Calculated properties

Formula  Space group  Case  observed  Theory  Remark  Result
rhombohedral ScIn3S6  R-3, No. 148  -1% (10-10) biaxial strain  -  r²SCAN  doubtful  hole effective mass (harmonic mean over directions) 0.925 m_e
CaO  Pm-3m  -  -  SCAN+rVV10  -  hole effective mass (harmonic mean over directions) 0.736 m_e
rhombohedral La2PbI2  R-3m, No. 166  +1% (001) biaxial strain  -  r2SCAN+D3(BJ)  -  hole effective mass (harmonic mean over directions) 0.659 m_e; optical transition energy (median) 2.111 eV; strain energy per atom 1.403 meV atom⁻¹; mean in-plane stress σ_∥ (positive = tensile) 0.555 GPa
tetragonal Sr2Ca2AsBiO  I4mm, No. 107  +3% (110) biaxial strain  -  GLLB-SC  doubtful  hole effective mass (harmonic mean over directions) 0.354 m_e
β-oxygen (O)  -  +2% biaxial (0001) strain at constant perpendicular cell length  -  HSEsol  doubtful  hole effective mass (harmonic mean over directions) 5.102 m_e
tetragonal RbKH2I4  I4, No. 79  -  -  r²SCAN  -  hole effective mass (harmonic mean over directions) 0.984 m_e; ΔE relative to the I422 ordered structure (100% unlike pairs) -1.594 meV atom⁻¹
monoclinic C10H22Cl4Se2Sn  C2/c, No. 15  at 2 GPa  -  r2SCAN+rVV10  doubtful  hole effective mass (harmonic mean over directions) 4.881 m_e
orthorhombic RbAlS2  Ama2, No. 40  -  -  LDA  doubtful  hole effective mass (harmonic mean over directions) 1.803 m_e
Li2SiF6  P321  -  -  PBEsol  doubtful  hole effective mass (harmonic mean over directions) 4.620 m_e
rhombohedral Be2Zn3SSe4  R3m, No. 160  -  -  PBEsol  -  hole effective mass (harmonic mean over directions) 0.337 m_e
triclinic C10H12P2O8S2  P-1, No. 2  -  -  LDA  doubtful  hole effective mass (harmonic mean over directions) 5.372 m_e
monoclinic In3Ga2N5  C2/m, No. 12  -  -  r²SCAN  doubtful  hole effective mass (harmonic mean over directions) 0.636 m_e
orthorhombic C14H8Se2  Pbca, No. 61  at 1 GPa  -  rVV10  -  hole effective mass (harmonic mean over directions) 1.272 m_e
cubic perovskite lead(II) zirconate  -  -  -  LDA+U  doubtful  hole effective mass (harmonic mean over directions) 1.587 m_e
wurtzite gallium monophosphide  P6_3mc, No. 186  [1-100]–[11-20] shear strain: +3.38%  unstrained GaP (phase not stated): hole mass 0.6 m_e (4 K)  LMBJ  -  hole effective mass (harmonic mean over directions) 0.355 m_e
triclinic C12H12N2Te2  P-1, No. 2  -1.2% [001] uniaxial strain  -  r2SCAN+D3(BJ)  doubtful  hole effective mass (harmonic mean over directions) 1.305 m_e